Computed values

| compound | space group | functional | volume [Å³/atom] |
|---|---|---|---|
| Cu2SiTe2Se | Cmc21 | r2SCAN+rVV10 | 23.8 |
| monoclinic Be₃ReO₂(OH)N₂ | Pm | r2SCAN+rVV10 | 7.7 |
| NaRhSeS | R3m | r2SCAN+rVV10 | 18.7 |
| SrMoS4 | C2/m | vdW-DF3-opt2 | 26.8 |